Computed values

We ran r2SCAN+rVV10 on the (130) Ga$_2$Mg$_5$La surface (Immm, No. 71) and found that its vacuum work function is 3.73 eV. When the (112) surface of La2In3Bi3 (Pmmm) is calculated with RPBE (remark: on (112), O next to La, H to Bi and La), the E$_a$(H$_2$O(g) dissociative adsorption, RPBE) is 0.40 eV, the ΔE‡(H$_2$O* dissociation, RPBE) is 0.90 eV, the DFT-RPBE transition state energy for dissociative chemisorption of H$_2$O is 0.404 eV and the RPBE dissociative adsorption energy of H$_2$O (adjacent fragments) is -0.13 eV. We ran DFT-PBEsol on the (20-21) AlZr$_2$N MAX phase surface and found that its surface energy per unit area is 1.86 J/m². We ran DFT-r2SCAN on HfTaRe (Imma) and found that its modulus of elasticity in shear is 96 GPa and its Young's modulus E is 251 GPa. When BaTb2PdO5 (P4/mbm) is calculated with DFT-r2SCAN, the volumetric mass density is 8.48 g/cm3 and the energy above the convex hull of competing phases is -21 meV/atom. We ran DFT-r2SCAN on In$_3$Pt$_{12}$Ti (Im-3m, No. 229) and found that its average formation energy E$_f$ for a vacancy set is 1.27 eV. When Cu2HgSiTe2Se2 (P1) is calculated with DFT-r2SCAN, the E$_f$ is -0.22 eV per atom. We ran r2SCAN, against HSE06's band edges on interstitial Ar in orthorhombic Y2TiO5 (Pnma) and found that its acceptor charge transition level referenced to the VBM is 4.46 eV.